DFT results

With DFT-PBEsol, we obtain for a (11-20) slab of CdHgSeTe in R3m, No. 160 (slab thickness = 8.9 Å) a theoretical smallest valence-to-conduction band gap at the same k-point of 0.813 eV.
Experiment gives undoped SnO2 (rutile, P42/mnm) a band gap of 3.7 eV (0 K). Calculations on tin-site gallium in SnO2 (tin(IV) oxide) in P3_121, No. 152 (with 11.1% gallium) with DFT-PBEsol yield a theoretical maximum gap around the Fermi energy of 1.704 eV and a theoretical ε(lowest unoccupied) − ε(highest occupied) of 0.050 eV.
With RPBE, we obtain for a (010) slab of m-hafnium(IV) oxide (slab thickness = 10.4 Å) an ionization potential of 3.53 eV.
With DFT-PBEsol, we obtain for neutral interstitial nitrogen in TiN (titanium(III) nitride) (32 atoms per supercell) an electronic density of states near the Fermi level (within about 0.4 eV) of 0.381 states/eV per atom.
Calculations on a (11-20) slab of Cd2AsCl in P3m1, No. 156 (slab thickness = 9.0 Å) with DFT-PBE yield a mean distance to the closest neighbouring atom of 2.592 angstrom, a film thickness (nucleus to nucleus) of 7.859 angstrom and a minimum interatomic distance of 2.542 angstrom.
Calculations on a (100) slab of PrCuAl3 in I4mm, No. 107 (slab thickness = 4.2 Å) with DFT-PBEsol yield an electronic density of states near the Fermi level (within about 0.2 eV) of 1.960 states/eV per atom, a spin polarisation of the electronic states near the Fermi level of 62.13 % and a largest local spin magnetic moment μ_spin of 2.061 μ_B.
Calculations on a (001) slab of rock-salt lanthanum monosulphide (slab thickness = 11.6 Å) with DFT-PBEsol yield a surface energy σ of 0.68 J/m^2.
With DFT-PBEsol, we obtain for a (11-20) slab of GaBNSb in P3m1, No. 156 (slab thickness = 5.2 Å) a surface energy σ of 0.40 J/m^2.
With revPBE, we obtain for InPN2O in Cm (remark: doubtful) a directional harmonic mean hole mass ⟨1/mh*⟩⁻¹ of 2.338 m0.
With DFT-PBE, we obtain for the (110) surface of L10 PtZn in P4/mmm (18.3 Å film) a work function Φ of 4.69 eV.
Calculations on a two-dimensional crystal of Ti2N2ClBr in Pmm2, No. 25 (1 layer thick) with DFT (LDA) yield an energy of cleavage of 0.17 J/m^2.
Calculations on a two-dimensional crystal of AlCl3 (aluminium trichloride) in C2/m, No. 12 (1 layer thick) with rev-vdW-DF2 yield a theoretical VBM–CBM gap of 5.53 eV.